crystal	space group	case	functional	remark	resonance frequency for phonon scattering [THz]
3C-carborundum	F-43m	substitutional copper on the silicon site, neutral, 3 unpaired electrons	PBEsol (partly with r2SCAN force constants) + T-matrix	not checked against measurements; leaves out scattering by the defect's spin or reorientation; from a small supercell, whose images affect the defect strongly	5.0
cubic diamond (carbon)	-	molybdenum in an interstitial position, neutral	PBEsol (partly with r2SCAN force constants) + T-matrix	not checked against measurements; from a small supercell, whose images affect the defect strongly	6.9
IGZO	R3m	substitutional nitrogen on the oxygen site, ordered model, (3 Ga + 1 Zn)-coordinated O site, charge -1	r2SCAN + T-matrix	not checked against measurements; the defect's scattering is probably a little low; a weak resonance can come from the cell's size; the real, disordered material conducts heat much less well	2.4